At the r²SCAN level, YAu2ZnGa (space group I-4m2) shows a mean atoms-in-molecules (AIM) charge on Y of 1.86 e, a mean atoms-in-molecules (AIM) charge on Au of -1.28 e, a mean atoms-in-molecules (AIM) charge on Zn of 0.34 e and a mean atoms-in-molecules (AIM) charge on Ga of 0.37 e.
At the r²SCAN level, GeNb₆Ta (space group No. 166) shows a resistivity–mean free path product along the worst axis of 12.7 ×10⁻¹⁶ Ω m².
At the r²SCAN level, La2Pd3CuSn4 (space group P-4m2) shows a modulus of the copper nuclear quadrupole coupling e²Qq/h of 3.85 MHz and a max. NQR freq. (Cu) of 1.93 MHz.
According to r²SCAN + SOC, C₁₇H₁₈O₃ (space group No. 2) has a spin-splitting energy ΔE (VB) of 0.00 meV, a k-linear spin-splitting coefficient of the valence band of 0.00 eV Å, a conduction-electron spin splitting of 0.00 meV and a conduction-band spin-splitting constant α of 0.00 eV Å.
At the r²SCAN level, Al₃La₃RhSi₂ (space group No. 189) shows an intraband plasma frequency of 2.56 eV, a square root of the mean-square Fermi velocity of 4.12 ×10⁵ m/s, a bulk resistivity × electron mean free path of 31.7 ×10⁻¹⁶ Ω m², a lowest plasma frequency ωp of 2.31 eV, a largest principal value of ωp of 3.00 eV and a ρ × λ (best axis) of 21.0 ×10⁻¹⁶ Ω m².
At the r²SCAN+U level, FePdTeO6 (space group P42nm) shows a shortest Te–O bond length of 1.94 angstrom, a shortest Fe–O bond length of 2.00 angstrom and a shortest Pd–O bond length of 2.06 angstrom.
At the r²SCAN+rVV10 level, BOS (space group No. 1) shows a m* of holes at 9° from the a-axis of 0.65 m₀, an effective mass of holes at 10° to the ac-plane normal of 0.79 m₀ and an effective mass of holes at 5° to the ab-plane normal of 1.9 m₀.
According to r²SCAN+rVV10, IrKP (space group No. 129) has a ratio of absorption cross-section to particle volume for a small sphere suspended in water at wavelengths of 400 to 700 nm of 16 μm²/μm³ and a ratio of absorption cross-section to particle volume for a small sphere suspended in water at wavelengths of 700 to 1350 nm of 14 μm²/μm³.
At the r²SCAN level, Ca2Ir4ZnSi3 (space group P-4m2) shows a cell volume per atom of 16.9 Å³/atom.
According to r²SCAN, gamma′-GaNi₃ has a magnetic moment of 0.24 μ_B/atom. In experiments on GaNi3 (Pm-3m), the saturation moment per atom is 0.122 μB (doped with 1 at.% Fe; printed per Fe atom, magnetization).
According to r²SCAN, Hf₄RhZn (space group No. 123) has a theoretical energy gap including spin-orbit interaction of 0.00 eV.
At the r²SCAN+U level, TlMnPuCl6 (space group P-31c) shows a cell volume per atom of 31.6 Å³/atom.
According to r²SCAN+rVV10, Bi₃Cs₃PaSe₈ (space group No. 166) has a cell volume per atom of 35.4 Å³/atom.
At the r²SCAN level, Si₄Y₃Zn₄ (space group No. 71) shows an average Bader volume per Y atom of 16.0 Å^3, an average Bader volume per Zn atom of 16.7 Å^3 and an average Bader volume per Si atom of 21.6 Å^3.
According to r²SCAN, BaFP (space group No. 63) has a nearest-neighbour spacing d(P–P) of 2.29 angstrom and a shortest Ba–F bond length of 2.62 angstrom.
According to r²SCAN+rVV10 shifted to the HSE06 gap, Ag₃Cs₃S₈Ta₂ (space group No. 5) has a refractive index (589 nm, 21° from c) of 2.23, an index of refraction at 589 nm along a principal axis tilted 27° from a of 2.28 and a n (E ∥ b, λ = 589 nm) of 2.33.